Computed values

CsCmO3 [No. 221] by r2SCAN meta-GGA => CIE L* 68, redness (a*) 6, yellowness (b*) 55, chroma in the CIE L*a*b* colour space 55
NbCo4Pt [No. 216] by r2SCAN meta-GGA => logarithmic volume derivative of the magnetic moment 0.81, bulk modulus 226 GPa
Hf3Zn2 [P4/mmm] by r2SCAN meta-GGA => volume-normalised absorption cross-section of a small spherical particle in water over 400–700 nm 13 μm²/μm³, volume-normalised absorption cross-section of a small spherical particle in water over 700–1350 nm 4.8 μm²/μm³
LaNiRhSbP [P4/nmm] by r2SCAN meta-GGA => ωp 3.10 eV, square root of the mean-square Fermi velocity 4.06 ×10⁵ m/s, product of resistivity and mean free path 22.7 ×10⁻¹⁶ Ω m², minimum plasma frequency 2.96 eV, largest principal plasma frequency 3.16 eV, resistivity × MFP along the best axis 21.2 ×10⁻¹⁶ Ω m²
NbI3BrCl [No. 2] by r2SCAN+rVV10 => energy above hull (E_hull) 7 meV per atom, cohesive energy 3.15 eV/atom, crystallographic density Dx 4.69 g/cm3, DFT+SOC formation energy -0.821 eV/atom
La3Cu2Zn3 [No. 63] by r2SCAN meta-GGA => occupation n_5d per La atom 2.7, DOS-weighted average of E − EF over occupied La 5d states -1.84 eV, occupation n_4f per La atom 0.2, DOS-weighted average of E − EF over occupied La 4f states -1.33 eV, occupation n_3d per Cu atom 9.7, DOS-weighted average of E − EF over occupied Cu 3d states -3.17 eV
Ca3CuAu [No. 12] by r2SCAN meta-GGA => intensity reflection coefficient at 450 nm 59 %, intensity reflection coefficient at 550 nm 69 %, intensity reflection coefficient at 633 nm 73 %, intensity reflection coefficient at 650 nm 73 %
Na2PbReCl8 [No. 10] by r2SCAN+rVV10 => modulus of the Re atomic spin moment with SO coupling 1.75 μ_B
AcBeBrF4 [No. 12] by r2SCAN shifted to the HSE06 gap => long-wavelength refractive index 1.61, electronic dielectric constant 2.60, refractive index at 589 nm 1.63, long-wavelength Δn 0.086, birefringence value (Δn) at λ = 589 nm 0.093, Abbe number 49
BaCaAuSi3 [No. 69] by r2SCAN meta-GGA => intensity reflection coefficient at 450 nm 43 %, intensity reflection coefficient at 550 nm 44 %, intensity reflection coefficient at 633 nm 41 %, intensity reflection coefficient at 650 nm 40 %
AcMg4In2 [No. 166] by r2SCAN meta-GGA => shortest Mg–In bond length 2.90 Å, shortest Ac–In bond length 3.51 Å
Sr3MoO6 [No. 12] by r2SCAN meta-GGA => C44 60.3 GPa, C55 56.3 GPa, C66 9.4 GPa, C15 5.5 GPa, C25 -10.5 GPa, C35 -25.7 GPa
Ra2NpO2(PO4)2 [No. 12] by r2SCAN+U => Np atomic magnetic moment μ(Np) 0.80 μ_B
LuThPd2 [No. 38] by r2SCAN meta-GGA => total DOS at the Fermi energy calculated with SOC 0.74 per eV per atom
InS [No. 194] by r2SCAN+rVV10 => electron effective mass for density of states calculations 0.18 m_0, conduction band effective density of states Nc at 300 K 1.9e+18 per cm³, CB1–CB2 separation 0.80 eV, hole mass 0.42 m_0, valence-band density-of-states effective mass 0.85 m_0, effective density of states in the valence band at 300 K 2e+19 per cm³
C12H17Cl2NO4 [No. 2] by r2SCAN+rVV10 => energy above hull (E_hull) 237 meV per atom, cohesive energy 4.52 eV/atom, crystallographic density Dx 1.52 g/cm3
Ba3In3Al [C2/m] by r2SCAN meta-GGA => occupation n_3p per Al atom 2.5, DOS-weighted average of E − EF over occupied Al 3p states -2.23 eV
Sr2Au2Ga3 [No. 12] by r2SCAN meta-GGA => principal EFG component Vzz at the Sr site -3.22 ×10²¹ V/m², ηQ(Sr) 0.15, magnitude of the Sr quadrupole coupling constant 23.8 MHz, max. NQR freq. (Sr) 3.96 MHz
Al2Mo3O12 [No. 60] by r2SCAN shifted to the HSE06 gap => direct-transition absorption onset at α = 1 × 10⁴ cm⁻¹ 5.39 eV, computed absorption onset energy minus bandgap 0.10 eV, direct-transition absorption onset at α = 10 × 10⁴ cm⁻¹ 5.49 eV, α_direct at λ = 589 nm 0.00 per μm, η_max of an ideal 0.5 μm thick solar cell (direct transitions only) 0.0 %
Ta3Fe8Pt [No. 160] by r2SCAN meta-GGA => total DOS at the Fermi energy calculated with SOC 0.72 per eV per atom, atomization energy per atom with SOC 5.53 eV/atom
SrZnAl2 [No. 63] by r2SCAN meta-GGA => N_4d(EF) of Sr in states/(eV·Sr atom) 0.38, N_3d(EF) of Zn in states/(eV·Zn atom) 0.010, N_3p(EF) of Al in states/(eV·Al atom) 0.27
CeSc3(BO3)4 [No. 155] by r2SCAN+U => C11 300 GPa, C12 158 GPa, C13 106 GPa, C33 184 GPa, C44 45.6 GPa, C14 32.3 GPa
Bi3GaO6 [No. 36] by r2SCAN meta-GGA => band gap Eg neglecting spin-orbit coupling (r2SCAN) 3.02 eV
PdAg3Au2 [No. 191] by r2SCAN meta-GGA => occupation n_4d per Pd atom 9.5, DOS-weighted average of E − EF over occupied Pd 4d states -2.03 eV, occupation n_4d per Ag atom 9.9, DOS-weighted average of E − EF over occupied Ag 4d states -4.66 eV, occupation n_5d per Au atom 9.8, DOS-weighted average of E − EF over occupied Au 5d states -4.19 eV
SrMgBe2F8 [C2/m] by r2SCAN meta-GGA => effective mass of holes in the b direction 1.9 m_0, effective mass of holes in the a direction 5.3 m_0
CrPd6Zn [No. 123] by r2SCAN meta-GGA => magnetic moment 0.0 μ_B/atom
AuGeSe3 [No. 12] by r2SCAN+rVV10 => total DOS at the Fermi energy calculated with SOC 0.40 per eV per atom
Na2Cr2O7·2H2O [No. 4] by r2SCAN meta-GGA => ΔEf -1.6 eV/atom [measured: formation enthalpy = -1.57 eV/atom (298 K)]
C32H36Al2Cl2CrN2S2 [No. 2] by r2SCAN+rVV10 => electron m* at 13° relative to [01−1] 21 m_0, electron m* at 13° relative to [011] 41 m_0
NiIr2 [P-3m1] by r2SCAN meta-GGA => Néel point 170 K, mean-field critical temperature 227 K, Weiss temperature 170 K, bandwidth of the spin-wave dispersion 286 meV
YSc2ZnN [No. 123] by r2SCAN meta-GGA => modulus of elasticity in shear 74.0 GPa, Young's modulus of elasticity 179 GPa, Poisson ratio 0.21, crystallographic density Dx 4.64 g/cm3, bulk modulus 102 GPa, AU 0.13
Ti2NbN [No. 166] by r2SCAN meta-GGA => CIE L* 77, redness (a*) 0.00, yellowness (b*) 1, chroma in the CIE L*a*b* colour space 1